Computed values

compound  space group  functional  formation enthalpy [eV per atom]
tetragonal FeRhAl2  P4/mmm, tetragonal  r2SCAN  -0.7
tetragonal Fe4Rh3Pd  P4/nmm, tetragonal  r2SCAN  -0.2
trigonal AgTaSb2Te6  P-3, trigonal  r2SCAN+rVV10  -0.2
GeSiSe4  I-4  r2SCAN+rVV10  -0.4
orthorhombic YFeSc2O6  Pna2_1, orthorhombic  r2SCAN+U  -3.4
tetragonal BaMgZrTe4  I-4, tetragonal  r2SCAN+rVV10  -1.2
monoclinic CrZn3P4  P2_1/c, monoclinic  r2SCAN+rVV10  -0.2
monoclinic PtTi2Te4  C2/m, monoclinic  r2SCAN+rVV10  -0.7
orthorhombic WB6  Pmmm, orthorhombic  r2SCAN  0.1
CoWO3(BO3)  P1  r2SCAN+U  -1.9
triclinic Mg3NbO5  P1, triclinic  r2SCAN  -2.9
cubic SiF4  I-43m, cubic  r2SCAN  -3.4
monoclinic Cu2HfO5  P2_1, monoclinic  r2SCAN+U  -1.7
monoclinic CoSiTe4  P2_1, monoclinic  r2SCAN+rVV10  -0.1
monoclinic BaSi(PO4)2  C2/m, monoclinic  r2SCAN  -2.8
rhombohedral NbV2C2  R-3m, rhombohedral  r2SCAN  -0.6